Calculated properties

- ε-titanium hydride (space group I4/mmm, No. 139), (001) biaxial strain, ε = -1.6%: vdW-DF2 frequency of the lowest Γ-point optical mode (negative values denote imaginary frequencies) 995.0 cm-1
- Sc3C2Cl (space group P-3m1, No. 164): r2SCAN meta-GGA frequency of the lowest Γ-point optical mode (negative values denote imaginary frequencies) 111.8 cm-1